We ran r²SCAN+rVV10 on one Kr atom in a-Al3O3N (at one cell's bottleneck, in a ring of 5 Al, 3 N and 2 O atoms, centred 1.85 Å from the nearest atom of the undisturbed glass, closest contact Kr to Al 2.33 Å, at the transition state) (remark: a learned potential made the glass; bonds of the glass change; a lower path may be missing) and found that its Bader charge of Kr is -0.14 e, its largest displacement of an atom of the glass is 1.01 Å and its strain energy of the glass is 3.11 eV.
We ran r²SCAN+rVV10 on one Kr atom in a-MgAl2O4 (site of lowest insertion energy in one supercell, nearest atom of the unperturbed glass 0.26 Å from its center, tightest contact Kr–Mg 2.60 Å, thermal motion neglected) (remark: a learned potential made the glass; bonds of the glass change) and found that its Bader charge of Kr is -0.06 e, its largest displacement of an atom of the glass is 2.63 Å, its strain energy of the glass is 1.46 eV and its strain energy that stays once the gas is removed is 1.00 eV.
We ran r²SCAN+rVV10 on one Kr atom in a-Ga2O3 (site of lowest insertion energy in one supercell, nearest atom of the unperturbed glass 0.7 Å from its center, tightest contact Kr–O 2.74 Å, thermal motion neglected) (remark: a learned potential made the glass; bonds of the glass change) and found that its Bader charge of Kr is 0.02 e, its largest displacement of an atom of the glass is 2.04 Å and its strain energy of the glass is 0.73 eV.
When one Kr atom in amorphous La2Si2O7 (at one cell's bottleneck, in a ring of 5 La, 1 Si and 6 O atoms, centred 1.79 Å from the nearest atom of the undisturbed glass, closest contact Kr to O 2.61 Å, at the transition state) is calculated with r²SCAN+rVV10 (remark: a learned potential made the glass; bonds of the glass change; the energy may include a settling of the glass; a lower path may be missing), the Bader charge of Kr is 0.01 e, the largest displacement of an atom of the glass is 1.60 Å and the strain energy of the glass is 2.38 eV.